Calculated properties

TASK gives Zn on Hf's site near the interface of amorphous HfO2 on amorphous InGaZn4O7 (1.0 Å into the amorphous HfO2 from interface 2, at a site bonded to 7 O) (remark: one site in one model; a metastable level in HSE06; includes a wider rearrangement of the stack; involves a charge at which the stack's own anions bond to each other; not converged with the cell's size; the same calculation in HSE06 missed its lab check) a thermodynamic charge-state transition energy (+2/+1) measured from the valence band top of amorphous InGaZn₄O₇ of 0.37 eV.
HISS predicts that O vacancy with added S near the amorphous Al₂O₃/amorphous InGaZn₄O₇ interface (0.2 angstroms inside the Al₂O₃ (amorphous) from interface 1) (remark: one site in one model; a metastable level in HSE06; the passivant doesn't stay bonded at the defect; includes a wider rearrangement of the stack; the same calculation in HSE06 missed its lab check) has a thermodynamic charge-state transition energy (+6/+4) measured from the valence band top of amorphous InGaZn₄O₇ of 2.20 eV.